Simulation summary

1. monoclinic arsenic(III) telluride, Be replacing As (Be_As), 4i Wyckoff site, 6 Te neighbours, mean distance 2.87 Å: DD-RSH-CAM (remark: this charge state isn't settled) closest beryllium–tellurium distance, charge state -1 2.41 Å, magnitude of the Be displacement from its lattice site for defect charge -1 0.80 Å